compound, case, method, remark, stress-form piezoelectric constant (e33) [C/m2], stress-form piezoelectric constant (e31) [C/m2], stress-form piezoelectric constant (e32) [C/m2], stress-form piezoelectric constant (e15) [C/m2], stress-form piezoelectric constant (e24) [C/m2]
Er-doped polar orthorhombic HfO2 (Pca2₁) with Er on 6.25% of cation sites and charge-compensating vacancies on 1.56% of O sites, "ε_biax = +2%, (001) film, one Hf30Er2O63 SQS, monodomain, axes: 1 long, 3 along P (P = 0 in fluorite)", r2SCAN+rVV10, not checked against measurements, -1.95, -2.69, -1.71, -0.52, 0.41